Simulation summary

Task: estimate the HISS result for a regular Si-Ge bond near the interface of SiO2 on Ge(001) (0.2 Å into the amorphous SiO2 from interface 2, total charge +1, reaction: Si-H-Ge → Si-Ge + H on a nearby anion) (remark: one path at one site in one model; an end point may not be fully relaxed; more than one step, with one saddle converged; the path dips below its end; the products have a lower arrangement; not checked against measurements).
Answer: E_a,rev 0.95 eV

Task: estimate the HSE06-D3(BJ)//r²SCAN+rVV10 result for the etch step (*O)2SiF2 + HF(g) + H2O(g) → (*O)SiF3 + *OH + H2O(g) (HF breaking the Si-O back bond, with H2O as the proton's relay; once the site has reacted with 1 HF) on a-SiO2 (4.1 F/nm²) (Si site with initial bond lengths Si-F 1.56, 1.57 Å and Si-O 1.60, 1.60 Å, breaking the 1.60 Å bond, 1.45 nm² cell) (remark: r2SCAN+rVV10 missed its lab check on barriers; a barrierless path may exist; a higher saddle may lie on the way; one patch of a glass that a learned potential made; one site of one small amorphous model; the saddle covers only a later part of the step; the saddle covers only part of the step; the surface is metastable, as it has a lower form).
Answer: E_a,rev (from adsorbed products) 0.49 eV

Task: estimate the rev-vdW-DF2//r²SCAN+rVV10 result for the etch step *OH + *OH → *O + H2O(g) (H2O forming from OH and a neighbouring OH; once the site has reacted with 2 HCl) on clean (010) face of beta-Ga2O3 (supercell cross-section 1.37 nm²) (remark: not checked against measurements; a higher saddle may lie on the way; the initial surface may have a lower form; the saddle covers only a later part of the step; the saddle covers only part of the step; the surface is metastable, as it has a lower form).
Answer: E_a,rev (from adsorbed products) 0.40 eV

Q: What does DFT (r2SCAN) give for a regular Si-O bond near the interface of HfO2/nitrided SiO2 on Si(001) (1.4 Å into the amorphous SiO2 from interface 2, the first interface of SiO2 with HfO2, total charge 0, reaction: Si-O + H2O → Si-OH + H-O) (remark: one path at one site in one model; not checked against measurements)?
A: The E_a,rev is 0.41 eV.